At the DFT (r2SCAN) level, LaGa2 (P6/mmm) shows an elastic constant C33 of 116.6 GPa, an elastic constant C44 of 57.17 GPa, a VRH Poisson's ratio of 0.186, a speed of sound (longitudinal, polycrystalline) of 4.829 km s⁻¹, an aggregate shear-wave velocity VS of 2.999 km s⁻¹ and a Debye characteristic temperature from elastic data of 341.7 K.
At the DFT-PBEsol level, Ca4AgAu2Bi (R-3m) shows an elastic constant C33 of 34.36 GPa, an elastic constant C44 of 19.50 GPa, a highest Γ-point phonon frequency of the simulation cell of 198.9 cm^-1, a mixing energy relative to Ca4Ag3Bi and Ca4Au3Bi in the R-3m structure of -2.207 meV atom⁻¹, a VRH Poisson's ratio of 0.309 and a speed of sound (longitudinal, polycrystalline) of 2.912 km s⁻¹.
At the DFT-PBEsol level, Hf6Zn7 (R-3m) shows an elastic constant C33 of 198.2 GPa, an elastic constant C44 of 56.82 GPa, a VRH Poisson's ratio of 0.286, a speed of sound (longitudinal, polycrystalline) of 4.156 km s⁻¹, an aggregate shear-wave velocity VS of 2.274 km s⁻¹ and a Debye characteristic temperature from elastic data of 294.8 K.
At the DFT-PBEsol level, TiCoSn (P6_3/mmc) shows an elastic constant C33 of 248.2 GPa, an elastic constant C44 of 54.57 GPa, a VRH Poisson's ratio of 0.341, a speed of sound (longitudinal, polycrystalline) of 5.317 km s⁻¹, an aggregate shear-wave velocity VS of 2.614 km s⁻¹ and a Debye characteristic temperature from elastic data of 353.7 K.
At the DFT-PBEsol level, Y3PdAg2 (P-3m1) shows an elastic constant C33 of 131.9 GPa, an elastic constant C44 of 28.73 GPa, a VRH Poisson's ratio of 0.338, a speed of sound (longitudinal, polycrystalline) of 4.109 km s⁻¹, an aggregate shear-wave velocity VS of 2.033 km s⁻¹ and a Debye characteristic temperature from elastic data of 241.7 K.
According to DFT (r2SCAN), MgTl2SiSe4 (I-42m) has an elastic constant C33 of 81.35 GPa, an elastic constant C44 of 8.15 GPa, a VRH Poisson's ratio of 0.322, a speed of sound (longitudinal, polycrystalline) of 2.770 km s⁻¹, an aggregate shear-wave velocity VS of 1.419 km s⁻¹ and a Debye characteristic temperature from elastic data of 157.7 K.
At the DFT (r2SCAN) level, CsSrSb (P4/nmm) shows an elastic constant C33 of 26.03 GPa, an elastic constant C44 of 4.16 GPa, a VRH Poisson's ratio of 0.302, a speed of sound (longitudinal, polycrystalline) of 2.574 km s⁻¹, an aggregate shear-wave velocity VS of 1.371 km s⁻¹ and a Debye characteristic temperature from elastic data of 125.2 K.
According to DFT-PBEsol, Cs2HfBr4ClI (I4mm) has an elastic constant C33 of 16.24 GPa, an elastic constant C44 of 7.36 GPa, a highest Γ-point phonon frequency of the simulation cell of 291.2 cm^-1, a mixing energy relative to Cs2HfBr5I and Cs2HfCl5I in the I4mm structure of 1.285 meV atom⁻¹, a VRH Poisson's ratio of 0.264 and a speed of sound (longitudinal, polycrystalline) of 1.966 km s⁻¹.
According to hybrid DFT (HSE06), MoPt3 (P6_3/mmc) has an elastic constant C33 of 488.7 GPa, an elastic constant C44 of 93.78 GPa, a VRH Poisson's ratio of 0.331, a speed of sound (longitudinal, polycrystalline) of 4.878 km s⁻¹, an aggregate shear-wave velocity VS of 2.452 km s⁻¹ and a Debye characteristic temperature from elastic data of 331.6 K.
At the DFT-PBEsol level, Rh8Sn (I4/mmm) shows an elastic constant C33 of 389.3 GPa, an elastic constant C44 of 145.1 GPa, a VRH Poisson's ratio of 0.305, a speed of sound (longitudinal, polycrystalline) of 5.837 km s⁻¹, an aggregate shear-wave velocity VS of 3.092 km s⁻¹ and a Debye characteristic temperature from elastic data of 425.5 K.
At the DFT (r2SCAN) level, Rh2NiInC (P4/mmm) shows an elastic constant C33 of 307.5 GPa, an elastic constant C44 of 38.41 GPa, a VRH Poisson's ratio of 0.373, a speed of sound (longitudinal, polycrystalline) of 5.505 km s⁻¹, an aggregate shear-wave velocity VS of 2.480 km s⁻¹ and a Debye characteristic temperature from elastic data of 355.0 K.
According to DFT-PBEsol, TiTa2Mo3 (P4/mmm) has an elastic constant C33 of 321.1 GPa, an elastic constant C44 of 43.58 GPa, a VRH Poisson's ratio of 0.380, a speed of sound (longitudinal, polycrystalline) of 4.981 km s⁻¹, an aggregate shear-wave velocity VS of 2.193 km s⁻¹ and a Debye characteristic temperature from elastic data of 292.3 K.